Calculated properties

| Compound | System | Method | Remark | Initial-state O 1s binding-energy shift (relative to its element's mean in the defect-free film) [eV] | Initial-state O 1s binding-energy shift (relative to the same atom without the defect) [eV] |
|---|---|---|---|---|---|
| a-InGaZnO4 (low density, 5.24 g/cc) | O atom (neighbours Ga at 2.05 Å (which has 5 O), In at 2.16 Å (5 O), In at 2.21 Å (4 O), In at 2.23 Å (5 O); 2.44 Å from the defect) at an O vacancy (charge 0; the missing O was bonded to 2 In and 1 Ga; nearest metals In at 2.4 Å, In at 2.5 Å, Ga at 3.1 Å, Ga at 3.4 Å and In at 3.5 Å) | DFT (r2SCAN) | not checked against measurements; a learned potential made the glass; with the core hole its sign may differ | 0.77 | 0.66 |